DFT results

With SCAN, we obtain for AlNiP (P63/mmc) a density of states within about 0.2 eV of the Fermi level of 0.446 states/eV per atom.
With LDA, we obtain for Hf4IrAu (P4/mmm, no. 123) (uniaxial ε_[001] = +3%, ε_⊥ = 0) a density of states within about 0.2 eV of the Fermi level of 0.528 states/eV per atom, an energy relative to the unstrained cell of 10.42 meV/atom and a uniaxial stress, positive in tension of 5.956 GPa.
With optB88-vdW, we obtain for SrPtP2 (P2/m) a density of states within about 0.2 eV of the Fermi level of 0.097 states/eV per atom.
Calculations on Cu2NiPbO4 (P2/m, no. 10) (in the Cu2NiSnO4 lattice) with PBEsol+SOC yield a density of states within about 0.2 eV of the Fermi level of 0.141 states/eV per atom, a largest spin moment on one atom of 1.450 μB and a largest orbital moment on one atom, in size of 0.114 μB.